First-principles data

| Compound | Symmetry | Method | Remark | Result | experiment |
|---|---|---|---|---|---|
| tetragonal LiMnO2 | I4_1/amd, no. 141 | r²SCAN | - | modulus of elasticity in shear 72 GPa; Young's modulus of elasticity 178 GPa | - |
| C6 Hf5 Ti1 | C2/m, no. 12 | r²SCAN | - | r2SCAN electron-phonon resistivity at room temperature in the lowest-resistivity direction 14.81 uOhm cm | - |
| ZnGeAsP | I212121 | AMSET without the carriers' screening of phonons (r2SCAN's bands fitted to HSE06's, with spin-orbit coupling) | - | AMSET-calculated mobility at room temperature for a hole concentration of 10¹⁹ cm⁻³ 155 cm² V⁻¹ s⁻¹ | - |
| Cr1 Ti1 V2 (010) surface | Immm, no. 71 | r²SCAN | - | E_vac − E_F 4.44 eV | - |
| Mg1 Mn1 O3 | R-3, no. 148 | Boltzmann equation in r2SCAN+U | without scattering by spins | lattice thermal conductivity anisotropy κ_max/κ_min at room temperature (r2SCAN+U, BTE) 1.33; smallest principal value of the lattice thermal conductivity tensor at room temperature from the Boltzmann transport equation with r²SCAN+U 18.34 W/(m K); r2SCAN+U direction-averaged lattice thermal conductivity κ_L at room temperature 22.4 W/(m K) | - |
| Ag2 F7 Hf1 | Cmcm, no. 63 | r²SCAN | - | theoretical density 5.84 g/cm^3; ΔE vs. competing phases 107 meV atom⁻¹; cohesive energy per atom 4.41 eV/atom | - |
| FeCo2B | Pnma | phonons alone in PBEsol, with the spins held in order, at 300 K | - | phonon-limited electron mean free path at room temperature 7.5 nm; electron-phonon resistivity ρ_e-ph at room temperature 29.67 uOhm cm | - |
| Ir3 Lu2 Si5 | Ibam, no. 72 | isotropic Eliashberg theory in r2SCAN | - | superconducting critical temperature T_c (isotropic Migdal–Eliashberg, r2SCAN) 1.7 K | - |
| Cs2 Hf1 Te3 (311) surface | Cmcm, no. 63 | r²SCAN | - | E_surf 0.17 J m⁻² | - |
| Ca1 Mg4 Sn2 (301) surface | P4_2/mnm, no. 136 | r²SCAN | - | E_vac − E_F 3.53 eV | - |
| chernovite-(Y) (YAsO4) | - | r²SCAN | - | theoretical density 4.81 g/cm^3; ΔE vs. competing phases -188 meV atom⁻¹; cohesive energy per atom 5.65 eV/atom | density 4.87 g/cm³ (chernovite) |
| hP12-WB2 | P6_3/mmc, no. 194 | r²SCAN | - | principal plasma energy ratio ħω_p,mid/ħω_p,max 0.77; total solar absorptance of a smooth, flat surface 39 %; luminous transmittance in daylight (10 nm film) 33 %; plasmonic quality factor −ε_1/ε_2 at 633 nm 0.38; reflectivity at 633 nm 54 %; polarization-dependent reflectance difference (633 nm) 29 points | - |